Computed values

## CsGeO6I (space group P312, no. 149)
PBE0+SOC results
volume per atom: 16.8 Å^3/atom